DFT results

r2SCAN gives an In atom (with a share of the trapped electrons; neighbours O at 2.09, 2.18, 2.26 and 2.38 Å; nearest metal In at 2.84 Å; 1.64 Å from the defect) at an O vacancy holding one H (charge -1; as H on metal; the missing O was bonded to 3 In; nearest metals In at 1.6 Å, In at 1.9 Å, In at 2.1 Å, Zn at 3.0 Å and Zn at 3.3 Å) in low-density a-InGaZnO4 (ρ = 4.75 g/cm³) (remark: such values missed their lab check, which had only other elements; a learned potential made the glass; it may ionize in a larger cell; metals trap two of the electrons, and in HSE06 such forms are almost never as stable as charge +1; the sign means little, as η is near 1) a QCC C_Q for In-115 of 254 MHz and a quadrupole asymmetry parameter η of 0.88. LAK on r2SCAN geometries gives an In atom (with a share of the trapped electrons; neighbours O at 2.07, 2.15, 2.41 and 2.58 Å; nearest metal Ga at 2.64 Å; 1.35 Å from the defect) at an O vacancy (charge 0; the missing O was bonded to 3 In and 1 Ga; nearest metals In at 1.3 Å, Ga at 2.0 Å, In at 2.4 Å, In at 2.5 Å and Zn at 3.1 Å) in amorphous InGaZnO_x (In/Ga/Zn molar ratio 1/2/1) (remark: such values missed their lab check, which had only other elements; a learned potential made the glass) a QCC C_Q for In-115 of -369 MHz and a quadrupole asymmetry parameter η of 0.73. r2SCAN gives an In atom (bonded to 5 O; 3.91 Å from the defect) at an O vacancy holding two H (charge +2; as one H on metal and a hydroxyl; the missing O was bonded to 4 In; nearest metals In at 2.0 Å, In at 2.1 Å, In at 2.7 Å, In at 2.8 Å and In at 3.8 Å) in amorphous In2O3 (remark: such values missed their lab check, which had only other elements; a learned potential made the glass) a QCC C_Q for In-115 of 267 MHz and a quadrupole asymmetry parameter η of 0.47. r2SCAN predicts that an In atom (bonded to 5 O at 2.07 to 2.31 Å) in a-InZnO (In:Zn = 2:1) (melt-quench model no. 1, without defects) (remark: such values missed their lab check, which had only other elements; a learned potential made the glass) has a QCC C_Q for In-115 of 378 MHz and a quadrupole asymmetry parameter η of 0.67. r2SCAN gives an In atom (neighbours O at 2.13, 2.14, 2.16 and 2.18 Å; H at 1.77 Å; nearest metal In at 3.18 Å; 1.77 Å from the defect) at interstitial H (charge -1; as H on metal; nearest metals In at 1.8 Å, In at 2.0 Å, Ga at 3.3 Å, Ga at 3.4 Å and Ga at 3.5 Å) in a-InGaO (In:Ga = 3:1) (remark: such values missed their lab check, which had only other elements; a learned potential made the glass; usually not the lowest form at this charge; includes a lasting rearrangement of the glass) a QCC C_Q for In-115 of -247 MHz and a quadrupole asymmetry parameter η of 0.20. HSE06 on r2SCAN geometries gives an In atom (bonded to 5 O; 3.29 Å from the defect) at interstitial H (charge -1; as a hydroxyl; nearest metals Zn at 2.3 Å, Zn at 2.3 Å, Ga at 2.5 Å, Ga at 2.8 Å and In at 3.0 Å) in amorphous InGaZnO_x (In/Ga/Zn molar ratio 1/1/2) (remark: such values missed their lab check, which had only other elements; a learned potential made the glass; metals trap two of the electrons, and in HSE06 such forms are almost never as stable as charge +1) a QCC C_Q for In-115 of -167 MHz. HSE06 on r2SCAN geometries predicts that an In atom (bonded to 5 O at 2.07 to 2.23 Å) in amorphous InGaZnO_x (In/Ga/Zn molar ratio 4/1/1) (melt-quench model no. 4, without defects) (remark: such values missed their lab check, which had only other elements; a learned potential made the glass) has a QCC C_Q for In-115 of 363 MHz. HSE06 on r2SCAN geometries predicts that an In atom (bonded to 6 O; 3.13 Å from the defect) at interstitial H (charge +1; as a hydroxyl; nearest metals Ga at 2.5 Å, Zn at 2.6 Å, In at 2.7 Å, Zn at 2.8 Å and In at 3.0 Å) in amorphous InGaZnO_x (In/Ga/Zn molar ratio 2/1/1) (remark: such values missed their lab check, which had only other elements; a learned potential made the glass; includes a lasting rearrangement of the glass) has a QCC C_Q for In-115 of 276 MHz. LAK on r2SCAN geometries gives an In atom (bonded to 6 O at 2.13 to 2.30 Å) in amorphous In-Ga-Zn oxide (In:Ga:Zn = 4:2:3) (defect-free, quenched sample 4) (remark: such values missed their lab check, which had only other elements; a learned potential made the glass) a QCC C_Q for In-115 of -182 MHz. r2SCAN with semicore states gives an In atom (bonded to 5 O at 2.07 to 2.28 Å) in amorphous InGaZnO_x (In/Ga/Zn molar ratio 3/1/2) (melt-quench model no. 3, without defects) (remark: such values missed their lab check, which had only other elements; a learned potential made the glass) a QCC C_Q for In-115 of -170 MHz. r2SCAN with semicore states predicts that an In atom (bonded to 5 O at 2.05 to 2.20 Å) in amorphous InGaZnO_x (In/Ga/Zn molar ratio 10/1/1) (melt-quench model no. 1, without defects) (remark: such values missed their lab check, which had only other elements; a learned potential made the glass) has a QCC C_Q for In-115 of -175 MHz.